Calculated properties

According to DD-RSH-CAM, Fe_B in zinc-blende boron phosphide has a distance from the Fe atom to its nearest neighbour, P (charge +1) of 2.20 Å, a displacement of the Fe atom from the lattice site (charge +1) of 0.06 Å, a distance from the Fe atom to its nearest neighbour, P (charge 0) of 2.18 Å, a displacement of the Fe atom from the lattice site (charge 0) of 0.01 Å, a distance from the Fe atom to its nearest neighbour, P (charge -1) of 2.17 Å and a displacement of the Fe atom from the lattice site (charge -1) of 0.01 Å. At the DD-RSH-CAM level, interstitial Fe in zinc-blende GaP (F-43m) shows a distance from the Fe atom to its nearest neighbour, P (charge +2) of 2.40 Å, a distance from the Fe atom to its nearest neighbour, P (charge +1) of 2.36 Å and a distance from the Fe atom to its nearest neighbour, Ga (charge 0) of 2.49 Å. According to HSE06, Fe_i in indium(III) phosphide has a distance from the Fe atom to its nearest neighbour, P (charge +2) of 2.48 Å and a distance from the Fe atom to its nearest neighbour, P (charge +1) of 2.45 Å.